According to PBEsol on HSE06 geometries, a substitutional Sc impurity at the Al site paired with a substitutional C impurity at the N site in aluminum nitride (AlN) (charge 0, spin 1/2, about C3v symmetry, nucleus: Al with 4 N at 1.90 to 1.91 Å, 2.84 Å from the atom with the most spin) has a quadrupole coupling constant CQ(²⁷Al) of 2.71 MHz and an integrated spin magnetization in the atom's Voronoi volume of 0.003 electrons.